DFT results

We ran r²SCAN on the (111) surface of B2 WMo [Pm-3m] (ending in half a plane of Mo over W) and found that its Δz of surface Mo (positive away from the slab center) is -0.27 Å.
When Pt$_{2}$LaSi$_{2}$(101) [P4/nmm, no. 129] (half a plane of La termination above PtSi) is calculated with r²SCAN, the Δz of surface La (positive away from the slab center) is -0.19 Å.
When the (10-1) surface plane of C5H6O6U [P21/c, no. 14] (outermost layer half a plane of O, subsurface H (out of HCO2), O (out of UH2C3O2), half a plane of H, UH2C3O (out of UH2C3O2), CO, CO2 (out of HCO2), H, half a plane of O and H) is calculated with r²SCAN+rVV10, the Δz of surface O (positive away from the slab center) is -0.09 Å.
When As$_{2}$Se$_{2}$S(0001) [R$\bar{3}$m, no. 166] (Se termination above As) is calculated with r²SCAN+rVV10, the Δz of surface Se (positive away from the slab center) is 0.01 Å.
We ran r²SCAN on ordered TiGe$_{0.5}$Si$_{1.5}$(110) [C222$_{1}$, no. 20] (2 Si termination above 2 Ti) and found that its Δz of surface Si (positive away from the slab center) is -0.67 Å.
We ran r²SCAN+rVV10 on GeBr$_{2}$F$_{10}$(010) [P2$_{1}$/c, no. 14] (F termination above F and Br) and found that its Δz of surface F (positive away from the slab center) is 0.16 Å.
We ran r²SCAN on Pd$_{4}$Y$_{5}$Si$_{6}$(001) [Immm, no. 71] (Y termination above 2 Pd) and found that its Δz of surface Y (positive away from the slab center) is -0.03 Å.
When the (101) surface of LiSrBi [Pnma] (ending in Li over Bi) is calculated with r²SCAN+rVV10, the Δz of surface Li (positive away from the slab center) is -0.08 Å.